DFT results

clean monoclinic HfO2(-111), ordered monolayer of the alcohol C4H10O (R-OH → RO* + H*, R = butyl, H* on a surface anion), coverage 2.29 molecules nm⁻², 1 per surface cell / rev-vdW-DF2 (remark: not checked against measurements) / grafting energy per molecule from the vapour onto the ungrafted surface (favourable when negative): -1.89 eV / SAM formation energy per area vs the unfunctionalized surface and gas-phase precursor (favorable when negative): -4.3 eV/nm²
low-density non-crystalline InGaZnO4 (mass density 5.53 g/cm³), In atom (bonded to 6 O at 2.05 to 2.34 Å), melt-quench model no. 5, without defects / r2SCAN (remark: such values missed their lab check, which had only other elements; a learned potential made the glass) / C_Q(¹¹⁵In): 142 MHz / asymmetry parameter η of the electric field gradient tensor: 0.57
S at a Σ3(110) twist GB in bcc Mo, solute on the most highly compressed Mo site, 0.84 nm² of boundary per solute atom / r2SCAN (remark: this method missed its lab check) / segregation energy relative to a substitutional site in bulk Mo (negative = favorable segregation): 0.00 eV
In3AlAs4 (P-43m), W on In's site, an ordered alloy / r2SCAN+rVV10 (remark: the spin is unsure) / unpaired-spin count for q = +2: 1 / unpaired-spin count for q = +1: 2 / W site-projected magnetic moment inside the PAW augmentation sphere, defect charge +2: 0.90 μ_B / W site-projected magnetic moment inside the PAW augmentation sphere, defect charge +1: 1.56 μ_B
diamond cubic Si (Fd-3m), Ge on Si's site next to interstitial Co, charge +1, spin 1, about C2v symmetry, nucleus: Ge with 4 Si at 2.39 to 2.43 Å and 1 Co at 2.77 Å, part of the defect, 2.77 Å from the atom with the most spin / HSE06 / ∫(ρ↑ − ρ↓) dV over the atom's Voronoi cell: -0.009 electrons / s-orbital spin population in the atom's PAW sphere: 0.002 electrons / N_p↑ − N_p↓ in the atom's PAW sphere: -0.008 electrons / integrated d spin density inside the atomic PAW sphere: 0.002 electrons
reaction Al(C2H5)2(Cp)* → Al(C2H5)(Cp)* + C2H5* on Al/Co-terminated CoAl(110) / r2SCAN+rVV10//rev-vdW-DF2 (remark: this method puts whole depositions too far uphill; the slab's lower magnetic state isn't used) / reaction energy at infinite separation of the adsorbed species: -0.44 eV
an O dangling bond (backed by three Hf) near the interface of amorphous HfO2 on monolayer MoS2, 1.5 Å into the amorphous HfO2 from interface 2, Fermi level at the VBM of monolayer MoS2, against H2 molecules / HISS (remark: one site in one model; the defect moves or rebonds away from this site; not checked against measurements) / E_f from the H-passivated site, q = +1: 1.92 eV
gas-phase dissociative electron attachment e⁻ + PH2(OMe) → PH2⁻ + OCH3 / PBE0-D3(BJ)//ωB97X-D3(BJ) (remark: not checked against measurements) / 0 K thermochemical limit for the reaction: 2.02 eV
gas-phase dissociation HfCl3(NEt2) → HfCl3 + NEt2 / ωB97M-V//ωB97X-D3(BJ) (remark: not checked against measurements) / BDE(0 K): 4.22 eV
the gas-phase reaction TiF3 → TiF2 + F / CCSD(T)//PBE0-D3(BJ) / Δ_rH(298 K): 624.0 kJ mol⁻¹
unsupported (110) nanosheet comprising 3 cationic layers of m-Hf0.5Zr0.5O2 (P21/c), interleaved Hf and Zr atomic planes, adsorbate-free / HSE06 on r2SCAN+rVV10 geometries (remark: not checked against measurements; it may have no barrier to the lower form; only metastable; the k-mesh can miss a band edge) / ionisation energy on the higher-vacuum-level side: 6.08 eV / ionization potential (IP) at the face with the lower vacuum level: 6.03 eV / electron affinity E_ea of the termination with the higher vacuum energy: 1.68 eV / electron affinity (E_vac − E_C), lower-E_vac surface: 1.62 eV / theoretical band gap (counting any surface states): 4.40 eV
amorphous In-Ga-Zn oxide (In:Ga:Zn = 2:1:2), Ga atom (bonded to 4 O at 1.81 to 1.88 Å), defect-free, quenched sample 2 / r2SCAN with semicore states (remark: such values missed their lab check; a learned potential made the glass) / C_Q (e²qQ/h) of ⁷¹Ga: -12.8 MHz
perovskite-type CaTiO3 in which lanthanum replaces 4 of the calcium atoms and gallium replaces 4 of the titanium atoms in 8 formula units, P1, one SQS, σ_ij = 0, pseudocubic frame with a ≤ b ≤ c / r2SCAN+rVV10 (remark: not checked against measurements; the perovskite cell's tilts and polarity may come from its cation order; the cell is polar, so this may be a frozen ferroelectric's response; includes local shifts around the defects) / polarization P from ionic displacements and formal charges: 1.0 μC/cm²
sublimation 1/2 Ti2(C6H18N4Si)2(NMe2)4(s) → TiC10H30N6Si(g) (C6H18N4Si has SMILES CN(C)[Si]([N-2])(N(C)C)N(C)C), crystalline molecular solid, P-1 symmetry, primitive-cell Z = 1 / rev-vdW-DF2 (remark: this method missed its lab check on differences between like compounds; probably too high, as the crystal has no thermal expansion or disorder) / subl. entropy (298 K, 1 bar): 290 J/(mol K)
amorphous TiO2 with 4.1 OH per nm², reaction OH* + BuPO3H2 → O2P(OH)Bu* + H2O (BuPO3H2 = butylphosphonic acid), 1.46 nm² cell / r2SCAN+rVV10 (remark: one patch of a glass that a learned potential made; other bonds change too; the path is probably at a poor site) / final-state (FS) bond length of the new Ti–O bond: 2.01 angstrom
Ge-terminated Si(001)-(2×1), clean apart from the reaction site, with Ge as the top atomic layer, reaction SiH2CH3* → SiH2* + CH3* (decomposition of an adsorbed fragment; the group's CH3 moves to a surface Ge atom that is two bonds from its site, and its Si atom bonds to a surface Ge atom that is two bonds from its site) at the two atoms of one dimer (Ge-SiH2CH3 and Ge-H), A = 2.36 nm² per surface cell / r2SCAN+rVV10 (remark: not checked against measurements) / reaction energy to the product at the most stable site found: -0.16 eV
(101)-oriented α-cristobalite SiO2 with a single-silanol surface concentration of 4.9 × 10¹⁴ cm⁻², O atom (in C5H14InO; bonded to H, C and In; accepting an H bond from O, donating an H bond to O) of reacted InMe2(OiPr) (turned into C5H14InO (with H from the slab, on O)), surface coverage 0.61 nm⁻² / r2SCAN ΔSCF on r2SCAN+rVV10 geometries (remark: its lab check passed, but had no case like this; other products may be lower) / E_B(O 1s) (adsorbate-free surface E_vac = 0, calibrated to one experimental line): 538.90 eV / O 1s CLS relative to the substrate component: 0.93 eV / O 1s BE shift from the substrate line (initial-state part only): 1.09 eV / O 1s XPS shift due to final-state effects, measured from the substrate's own peak: -0.16 eV
monoclinic Hf0.75Zr0.25O2 (P21/c), fully relaxed Hf24Zr8O64 supercell, one special quasi-random structure / PBEsol (remark: not checked against measurements) / ΔE relative to the polar Pca2_1 phase: -58.6 meV per formula unit
4H-carborundum (P63mc, no. 186), substitutional Cl on the C site paired with an interstitial H atom (Cl_C–H_i), 4H polytype, charge +1, C1 symmetry, local vibrational mode: the 2nd highest of 3, a bend or wag of H across its bond to Si / r2SCAN / change in harmonic wavenumber upon deuteration at the defect's H site: -360.6 1/cm / ratio of harmonic wavenumbers before and after replacing the H atom in the defect with deuterium: 1.347
aqueous cleavage of the In-N bond of [In(OH)3-NH2]⁻ (a cluster model of InN in an alkali) by water, 3 extra explicit H2O, pure water, hydrolysis reaction / ωB97M-V/SMD//B3LYP-D4 (remark: this method missed its lab check; the change with temperature is unreliable; the metal has fewer neighbors than in many solids, so may react far more easily than its film; the metal may hold too few waters; ωB97M-V's barriers on metals are below measured ones) / activation free energy at 80 °C (largest rise from the reactants or any earlier minimum): 28.4 kJ mol⁻¹ / log10(k_Eyring/s⁻¹) per bond at 80 °C in pure water: 8.7 / activation free energy at 160 °C (largest rise from the reactants or any earlier minimum): 28.2 kJ mol⁻¹ / log10(k_Eyring/s⁻¹) per bond at 160 °C in pure water: 9.6
isolated neutral Cu–Se diatomic system, lowest of the calculated electronic states / scalar-relativistic r2SCAN / ε_HOMO(R = 2 Å): -5.23 eV
(001)-oriented SrRuO3/P4mm-PbTiO3/SrRuO3 heterostructure with SrO-terminated electrodes under short-circuit boundary conditions, 17 cation planes thick, ending in TiO2, cubic perovskite SrRuO3 strained to fit the film, abrupt single-domain model, with Sn in place of all the outermost cations at its top interface, polarized toward the top interface / r2SCAN+rVV10 (remark: not checked against measurements; sensitive to spin; a band edge is near the Fermi level in r2SCAN+rVV10, so carriers may spill into the film) / D-field in the middle of the film: 34.6 μC/cm²
SiH/t-MoSi2(112), Si-terminated surface, in-plane cell area 1.24 nm² / optB88-vdW//rev-vdW-DF2 (remark: not checked against measurements) / mean reaction energy per adsorbate for forming the adlayer from SiH4(g) and H2(g), at 0.8 nm⁻²: -0.14 eV / mean reaction energy per adsorbate for forming the adlayer from SiH4(g) and H2(g), at 7.3 nm⁻²: -0.20 eV / mean reaction energy per adsorbate for forming the adlayer from SiH4(g) and H2(g), at 9.7 nm⁻²: -0.13 eV
the gas-phase reaction P(NEtMe)3 + H2O → P(NEtMe)2(OH) + HNEtMe / transition-state theory on ωB97M-V//PBE0-D3(BJ) (remark: not checked against measurements; the barrier from the reactants' complex may be much higher) / lg(k′/s⁻¹) at 200 °C and 100 Pa coreactant partial pressure, pseudo-first-order: -13.0 / lg(k′/s⁻¹) at 300 °C and 100 Pa coreactant partial pressure, pseudo-first-order: -10.4 / lg(k′/s⁻¹) at 400 °C and 100 Pa coreactant partial pressure, pseudo-first-order: -8.6
monoclinic zirconium oxide (P21/c, no. 14), Zr self-interstitial (Zr_i), charge -1, spin 1/2, about C1 symmetry, nucleus: Zr with 7 O at 2.14 to 2.31 Å and 1 Zr at 2.67 Å, with the most spin / PBEsol on HSE06 geometries (remark: not checked against measurements) / quadrupolar coupling constant of ⁹¹Zr: 27.5 MHz
the reaction CCN* → C2* + N* on Si-terminated C54-TiSi2(111) / harmonic transition-state theory on r2SCAN+rVV10//rev-vdW-DF2 (remark: the same calculation in rev-vdW-DF2 missed its lab check on barriers; the surface itself rearranges; a much lower path may exist) / 200 °C forward rate constant, log10(k/s⁻¹): -1.1 / 300 °C forward rate constant, log10(k/s⁻¹): 1.4 / 400 °C forward rate constant, log10(k/s⁻¹): 3.2 / 300 °C reverse rate constant per site at unit coverages, log10(k/s⁻¹): -0.9
aqueous cleavage of the B-O bond of B(OH)2-OSi(OH)3 (a cluster model of borosilicate glass) by acetic acid, 3 added explicit waters, c(etchant) = 1 mol/L, along the associative path / ωB97M-V/SMD//B3LYP-D4 (remark: this method missed its lab check; the change with temperature is unreliable) / activation free energy at 80 °C (largest rise from the reactants or any earlier minimum): 72.5 kJ mol⁻¹ / log10 of the reaction rate per bond in 1/s from the Eyring equation at 80 °C with 1 M etchant: 2.1
amorphous InGaZnO_x (In/Ga/Zn molar ratio 1/1/4), O atom (neighbours Zn at 1.99 Å (which has 3 O), In at 2.16 Å (5 O), Zn at 2.16 Å (4 O), In at 2.39 Å (6 O); 2.31 Å from the defect) at an O vacancy holding two H (charge +1; as two H on metals; the missing O was bonded to 2 In and 2 Zn; nearest metals Zn at 2.0 Å, In at 2.0 Å, Zn at 2.2 Å, In at 2.9 Å and Ga at 3.0 Å) / LAK on r2SCAN geometries (remark: a learned potential made the glass; the structure isn't a minimum in HSE06; this form is never the stable one in HSE06) / s-orbital spin population in the atom's PAW sphere: 0.008 electrons / n_p↑ − n_p↓ within the atomic PAW sphere: 0.160 electrons
Ni (Fm-3m), Ni migration by the vacancy mechanism, path: a nearest-neighbour hop / RPBE (remark: this method missed its lab check) / volume of migration, defined as +∂E_m/∂p: 1.9 Å^3 / strain derivative of the migration barrier for biaxial strain in the (111) plane (tensile positive): -31 meV/% / min. dE_m/dε over orientations (uniaxial stress ∥ [100], tensile ε > 0): -76 meV/% / max. dE_m/dε over orientations (uniaxial stress ∥ [100], tensile ε > 0): 29 meV/%
SiCl4/Rh(211) adsorption system / rev-vdW-DF2 / ΔE_ZPE,ads: 0.01 eV / Bader net charge Q_ads: 0.01 e / ΔΦ upon adsorption (1 adsorbate per 1.07 nm²): -0.71 eV / ω_max of the adsorbate (harmonic): 597 1/cm
the reaction Ru(acac)2* → Ru(acac)* + acac* on Ru/Si-terminated CsCl-type RuSi(110), acac: acetylacetonate / harmonic transition-state theory on optB88-vdW//rev-vdW-DF2 (remark: the same calculation in rev-vdW-DF2 missed its lab check on barriers; the surface itself rearranges; DFT didn't follow the whole path) / 200 °C forward rate constant, log10(k/s⁻¹): 3.4 / 300 °C forward rate constant, log10(k/s⁻¹): 5.0 / 400 °C forward rate constant, log10(k/s⁻¹): 6.2 / 300 °C reverse rate constant per site at unit coverages, log10(k/s⁻¹): 7.1
greenockite (cadmium(II) sulfide), substitutional Ti on the Cd site (Ti_Cd), atoms exchanged with reservoirs of the pure elements / rev-vdW-DF2 with HSE06 band edges (remark: not checked against measurements) / formation energy for E_F in the middle of the band gap: -1.35 eV / stable charge state q at midgap E_F: 2 e